intermetallic Hf₁₂Os₉Au₅(100) slab in Cmmm by r2SCAN => work function 4.81 eV
CsGa₄O(OH)₃F₈(001) slab in P1 by r2SCAN => surface energy 0.65 J/m²
NaSr₂O(PO₄) in I4/mcm by HSE06 => calculated least direct gap 4.75 eV, calculated band gap with spin-orbit coupling 4.75 eV
Cu₃SbS₃ in P2₁/c by HSE06 => calculated least direct gap 1.88 eV; vs observed: Cu3SbS3 (I-43m): band gap = 1.0 eV (approximate)
Ni₃O₄ (nickel oxide) in Cmmm by HSE06 => largest atomic moment 1.69 μB, magnetisation 0.00 T, lead of parallel spins over the best other order -97 meV per magnetic atom
Ti4FeCu4CdTl in Amm2 by a learned potential, on a structure that the potential relaxed and DFT didn't => volume by a learned potential, on a structure that it relaxed and DFT didn't 15.28 Å³ per atom, formation energy by a learned potential, on a structure that it relaxed and DFT didn't -0.062 eV per atom, energy above rivals by a learned potential, on a structure that it relaxed and DFT didn't 62 meV per atom
Be₄B₆O₁₃ in I-43m by HSE06 => calculated band gap 8.61 eV
BiW₂O₆ (bismuth tungsten oxide) in C2/c by r2SCAN => density 9.77 g/cm³, energy above competing phases 110 meV/atom, cohesive energy 5.87 eV/atom, states at Fermi level 0.35 per eV per atom
Co₁₂Zn₃InN₃ (cobalt zinc indium nitride) in Amm2 by r2SCAN => bulk modulus 201 GPa
Li₂Zn₅TiS₈ (lithium zinc titanium sulfide) in P-4 by r2SCAN => energy above competing phases 79 meV/atom
InZrTe₂ (indium zirconium telluride) in R-3m by r2SCAN+rVV10 => magnetic moment 0.00 μB per atom
Lu₂ZnSe₄ (lutetium zinc selenide) in P-3m1, Va_Se⁰, Se-rich growth conditions by r2SCAN+rVV10 => formation energy 3.91 eV